| Formula | Symmetry | Case | Theory | Remark | Result |
|---|---|---|---|---|---|
| isolated Fe adatom on single-layer MoSe$_2$ | - | - | transition-state theory on HSE06//r2SCAN+rVV10 with r2SCAN+rVV10's prefactor | the same calculation in r2SCAN+rVV10 missed its lab check on barriers; assumes that the spin changes freely along the path; only a scale, as the barrier is under 3 kT | hopping rate per path in the easiest direction at 250 °C 1.9e+12 s⁻¹; hopping rate per path in the easiest direction at 400 °C 3.2e+12 s⁻¹ |
| gaseous VH(vinyl)3 | - | name: hydridotrivinylvanadium | G0W0@ωB97X-D3(BJ)//ωB97X-D3(BJ) | not checked against measurements | binding energy of occupied level 7 counted down from the HOMO, degenerate levels counted once 10.4 eV; binding energy of occupied level 8 counted down from the HOMO, degenerate levels counted once 10.4 eV; binding energy of occupied level 9 counted down from the HOMO, degenerate levels counted once 11.0 eV; binding energy of occupied level 10 counted down from the HOMO, degenerate levels counted once 11.0 eV; binding energy of occupied level 11 counted down from the HOMO, degenerate levels counted once 11.1 eV; binding energy of occupied level 12 counted down from the HOMO, degenerate levels counted once 13.3 eV |
| (101) surface of α-cristobalite SiO$_2$ with 4.9 Q³ silanols/nm² | - | band of the Si-O stretch of OH bonded to Si (mixed with the motion of the slab's own bonds; the lower in wavenumber of 2 such; one mode per cell) at the reacting site before the step O-HfI3* + H2O → O-HfI2(OH)* + HI (earlier: HfI4 binds at O-H and loses I as HI), in-plane cell area of 1.6 nm² | GGA-PBEsol | not checked against measurements | out-of-plane IR intensity per cell 12 km/mol |
| β-Si$_3$N$_4$(0001) with F and NH coverages of 6.0 and 6.0 nm⁻² | - | etch step (*N)2(*NH)SiF + HF(g) + NH3(g) → (*N)(*NH)SiF2 + *NH + NH3(g) (HF breaking the Si-N back bond (to *N), with NH3 as the proton's relay), simulation cell of 1.50 nm² | transition-state theory on HSE06-D3(BJ)//r2SCAN+rVV10 with a ωB97M-V cluster correction | r2SCAN+rVV10 missed its lab check on barriers | common logarithm of the rate coefficient in s⁻¹ for crossing the barrier from the adsorbed state at 25 °C -8.8; common logarithm of the rate coefficient in s⁻¹ for crossing the barrier from the adsorbed state at 250 °C 0.0; common logarithm of the rate coefficient in s⁻¹ for crossing the barrier from the adsorbed state at 600 °C 4.8 |
| NbBr$_5$ adsorbate on Si-terminated NbSi$_2$(10$\bar{1}$2) bearing 16.9 Nb atoms nm⁻² | - | in-plane cell area 1.53 nm² | rev-vdW-DF2 | this method missed its lab check on clean surfaces; the surface itself rearranges; a bond is so stretched that an adsorbate may be little more than its pieces; the layer rearranges into a lower form than its reference; an adsorbed state may be short-lived; it may split as it lands; the layer is metastable | adsorbate binding energy (negative = attractive) -6.65 eV |
| initially clean Si(100)-p(2×2) buckled-dimer surface with F at a coverage of 13.5 × 10¹⁴ cm⁻² | - | one impact of a neutral 50 eV Ar atom, polar angle 0°, aim 0.1 Å from highest Si, trajectory clearing an F at 0.8 Å above the top by 1.30 Å and an F at 0.6 Å above the top by 1.50 Å, T$_{slab}$ = 0 K | r2SCAN molecular dynamics | not checked against measurements; the slab is thin for this impact; one trajectory, not a mean | number of ruptured slab bonds left unhealed between the remaining atoms after relaxation 16; number of new slab bonds among the atoms that stay, after relaxing 15 |
| 6-atom Pd cluster on a free-standing MoS$_2$ monolayer with 1/16 of the top-layer S atoms removed | - | lowest-energy isomer identified, without surface reaction | r2SCAN+rVV10 | this method missed its lab check; each separated part has a vacancy of its own | E$_b$/n relative to isolated adatoms (positive = attractive) -1.13 eV; energy cost of splitting off one atom as an isolated adatom -0.53 eV; E$_{frag}$ (4 + 2 atoms, fragments adsorbed) -0.12 eV; E$_{frag}$ (3 + 3 atoms, fragments adsorbed) 0.11 eV |
| amorphous Ga-Zn mixed oxide with a molar Ga-to-Zn ratio of 2:1 | - | O atom (bonded to 2 Ga and 2 Zn; 2.91 Å from the defect) (the higher in coupling of 2 such) at an O vacancy holding one H (charge +1; as H on metal; the missing O was bonded to 3 Ga; nearest metals Ga at 1.6 Å, Ga at 2.7 Å, Ga at 3.2 Å, Ga at 3.4 Å and Zn at 3.4 Å) | r²SCAN | such values missed their lab check; a learned potential made the glass | ¹⁷O NMR quadrupolar coupling parameter C_Q 2.35 MHz; η$_Q$ 0.28 |
| H transfer from adsorbed Si$_3$H$_8$ to the surface, leaving adsorbed SiH$_3$SiH$_2$SiH$_2$, on Si-terminated C54-TiSi$_2$(111) already bearing 10.3 CH$_3$ per square nanometer | - | in-plane cell area 1.36 nm² | r2SCAN+rVV10//rev-vdW-DF2 | the same calculation in rev-vdW-DF2 missed its lab check on clean surfaces' barriers; the layer has a lower arrangement that the search missed; the surface itself rearranges; the layer rearranges into a lower form than its reference; may include a further rebuilding of the surface; the barrier may be too low, as DFT didn't follow the whole path | apparent activation barrier, referenced to the gas-phase reactant 1.34 eV |
| hydrolysis of the Si–O bond in the SiO$_2$ cluster model SiF$_3$-OSiH$_3$ by H2O in aqueous solution | - | neat H₂O, associative path, 2 added explicit H₂O | LC-ωPBE-D3(BJ)/SMD//B3LYP-D4 | this method missed its lab check; the change with temperature is unreliable | log10 of the per-bond transition state theory rate in s⁻¹ at 80 °C in pure H2O 6.0; log10 of the per-bond transition state theory rate in s⁻¹ at 160 °C in pure H2O 5.7 |
| cubic BAs | F-43m | Ti on B's site, net spin 0 μB at charge +1 and 1 μB at charge 0, in a metastable form at charge 0 | HISS | it has rearranged away from the named sites; such values missed their lab check | reorganization energy in charge state +1, from the optimized geometry of charge state 0 0.18 eV; HR factor, q = +1, starting at the q = 0 geometry 9.6; effective vibrational quantum ħΩ at charge +1 along the generalized coordinate Q between charge states +1 and 0 18 meV; reorganization energy in charge state 0, from the optimized geometry of charge state +1 0.08 eV; HR factor, q = 0, starting at the q = +1 geometry 5.1; effective vibrational quantum ħΩ at charge 0 along the generalized coordinate Q between charge states +1 and 0 15 meV |
| ZrSiO4 | I41/amd | interstitial Hf, in the lowest form on its migration path | GGA-PBEsol | not checked against measurements | lowest principal elastic dipole moment at charge +4 and E$_F$ = E$_v$ (positive sign: defect expands the lattice) 14.3 eV; median eigenvalue of P$_{ij}$ for q = +4 and E$_F$ = E$_v$ (positive = lattice expansion) 25.7 eV; highest elastic dipole principal value for the defect with charge +4, Fermi level at the top of the valence band (expansion positive) 35.2 eV |
| Zn$_{0.67}$Mg$_{0.33}$O:S (wurtzite, 8.33% of anion sites substituted) | - | zero external stress, random alloy modelled by one Zn$_{32}$Mg$_{16}$O$_{44}$S$_4$ SQS | HSE | not checked against measurements | k$_t$^2 9.7 % |
| ZB AsGa | - | complex of N on the As site and O on the As site, charge +1, Cs symmetry, local vibrational mode: the 2nd highest of 6 | PBEsol at r2SCAN's lattice | - | harmonic frequency calculated in the 64-atom host supercell with one k-point 427 1/cm |
| SiO2 on the polar faces of 4H-SiC | - | C atom (bonded to 1 H at 1.09 Å, 1 C at 1.70 Å and 2 Si at 1.86 to 1.87 Å; 3.8 Å from the defect's centre; 0.1 Å into the amorphous SiO2 from the interface at the Si face (0001) of 4H-SiC) at an O vacancy (charge +2; 2.7 Å into the amorphous SiO2 from the interface at the Si face (0001) of 4H-SiC) in a stack | PBEsol ΔSCF on HSE06 geometries | atoms' shifts narrowly missed their lab check; one small model of the interface; a final state kept from drawing electrons into an empty level; includes this model's interface dipole; not converged with the cell's size | E$_B$(C 1s) − ⟨E$_B$⟩(C 1s inside defect-free 4H-SiC) 2.54 eV; C 1s binding energy shift due to initial-state effects, relative to the line averaged over the 4H-SiC interior before the defect is introduced 2.68 eV |
| aqueous cleavage of the Si-O bond of Si(OH)3-OPO(OH)2 (a cluster model of phosphosilicate glass) by HF2⁻ with NH4⁺ | - | 3 extra explicit H2O, [preassociated etchant] = 1 M, associative mechanism | PBE0-D3(BJ)/SMD//B3LYP-D4 | this method missed its lab check; the change with temperature is unreliable | common logarithm of the transition-state theory (TST) rate per bond per second with 1 molar pre-associated etchant at 80 °C 7.0 |
| ordered Ga$_{0.125}$Al$_{0.875}$N | Cm, monoclinic | Br on the N site, ordered alloy, Wyckoff position 4b coordinated by 3 Al and 1 Ga atoms at 1.90 Å on average | DD-RSH-CAM | - | emission FWHM at room temperature for hole capture in charge state +1 0.74 eV |
| homogeneous gas reaction in which AlH(CH$_3$)$_2$ and BBr$_3$ swap ligands to yield AlH(CH$_3$)Br and BBr$_2$CH$_3$ | - | - | PBE0-D3(BJ)//ωB97X-D3(BJ) | not checked against measurements | singlet TS enthalpy relative to isolated reactants (T = 298 K) -3.1 kJ mol⁻¹ |
| non-crystalline In–Ga–Zn oxide with [In]:[Ga]:[Zn] = 3:2:1 | - | In atom (neighbours O at 2.10, 2.11, 2.22, 2.35, 2.40, 2.45 and 2.62 Å; nearest metal Ga at 3.13 Å), quenched, defect-free, sample ID 4 | HSE06 ΔSCF on r2SCAN geometries | not checked against measurements; a learned potential made the glass | In 3d core-level shift (CLS) from the mean In binding energy in the pristine film 0.21 eV |
| Si$_{0.5}$Ge$_{0.5}$(100)-(2 × 1) with singly H-capped dimer atoms and 1.6 × 10¹⁴ cm⁻² of added O | - | recoil ejection of SiHO from the surface, Si at z$_{top}$ − 1.36 Å (z$_{top}$ = highest atom), SiHO kicked as one unit along the outward normal with its shared ligands, bonded to the surface via 2 Si-Ge and 1 O-Si, A = 1.22 nm², T = 0 K, 10.34 eV recoil, single trajectory | r2SCAN molecular dynamics | - | z(8.19 fs) − z(0) for SiHO 0.530 Å; z(17.11 fs) − z(0) for SiHO 1.02 Å; z(29.11 fs) − z(0) for SiHO 1.55 Å; z(42.61 fs) − z(0) for SiHO 2.05 Å; z(57.61 fs) − z(0) for SiHO 2.53 Å; z(74.11 fs) − z(0) for SiHO 3.00 Å |
| amorphous In-Ga-Zn oxide (In:Ga:Zn = 2:3:1) | - | O atom (bonded to 3 Ga; 2.89 Å from the defect) at an O vacancy holding one H (charge +1; as H on metal; the missing O was bonded to 2 In and 2 Ga; nearest metals Ga at 1.9 Å, Ga at 2.2 Å, In at 2.4 Å, In at 2.4 Å and Zn at 3.5 Å) | LAK on r2SCAN geometries | such values missed their lab check; a learned potential made the glass | ¹⁷O NMR quadrupolar coupling parameter C_Q 5.95 MHz |
| zinc-blende GaP | F-43m | Ar migration by the interstitial mechanism, path: the lowest for long-range travel, charge 0 | HSE | not checked against measurements | minimum eigenvalue of ΔP$_{ij}$ = P$_{ij}$(saddle) − ⟨P$_{ij}$(ground state)⟩, averaged over orientations, P being the elastic dipole tensor (positive for expansion) -4.3 eV; intermediate principal value of the saddle-point elastic dipole tensor relative to the orientation-averaged ground state (positive = expansive) -2.8 eV; max. principal value of the migration dipole tensor, transition state minus orientational average of the ground state (> 0 for expansion) 12.1 eV |
| adsorbed CH$_3$CHCH$_3$ → adsorbed CH$_3$CCH$_3$ + adsorbed H on η2-CuAl(001) with Al/Cu termination, lattice axes labelled so that b < c < a | - | - | rev-vdW-DF2 | - | d(C–H) at the transition state for the bond being cleaved 2.23 Å; absolute value of the transition-state imaginary frequency, frozen slab 380 1/cm; q$_{Bader}$(ads) at the TS -1.19 e; zero-point energy correction to the forward activation energy -0.20 eV |
| gaseous MoCl4 | - | name: molybdenum tetrachloride | binary-encounter-Bethe (BEB) theory on G0W0 levels//ωB97X-D3(BJ) | not checked against measurements | electron collisional ionisation rate coefficient in a Maxwellian plasma with kT_e = 2 eV 3.7e-16 m³/s; electron collisional ionisation rate coefficient in a Maxwellian plasma with kT_e = 3 eV 3.4e-15 m³/s; electron collisional ionisation rate coefficient in a Maxwellian plasma with kT_e = 5 eV 2.4e-14 m³/s; electron collisional ionisation rate coefficient in a Maxwellian plasma with kT_e = 10 eV 1.3e-13 m³/s |